Simulation summary

## P63/mmc WS2(0001) on R-3m Sr3P2O8(0001)
r²SCAN+rVV10 results
work per unit area to separate the interface into two free surfaces: 0.374 J/m^2
minimum interfacial distance: 3.33 angstrom
interface dipole Δ: 0.449 eV

## orthorhombic Sc2Se3(001) with a monoclinic Ni3Sn4(100) overlayer
r²SCAN+rVV10 results
remark: this method failed a lab check: work of separation
work per unit area to separate the interface into two free surfaces: 1.47 J/m^2

## vertical GeBi2Te4/PtSTe heterostructure of monolayers
HSE06 with r²SCAN's spin-orbit shift results
theoretical band gap Eg of PtSTe: 1.23 eV

## Ga(010)/baddeleyite-structured HfO2(−111)
r²SCAN+rVV10 with HSE06 band edges results
Ec − EF at the interface: 1.98 eV